First-principles data

When the reaction Ru(dmbd)(CO)3 → Ru(dmbd)(CO)2* + CO (Ru(dmbd)(CO)3 = tricarbonyl(2,3-dimethylbutadiene)ruthenium) on bare amorphous HfO2 (1.19 nm² cell) is calculated with r²SCAN+rVV10 (remark: not checked against measurements; one patch of a glass that a learned potential made), the reaction energy with the products still adsorbed, referenced to the separated reactants is -0.36 eV and the overall energy change of reaction from isolated reactants to isolated products is -0.28 eV.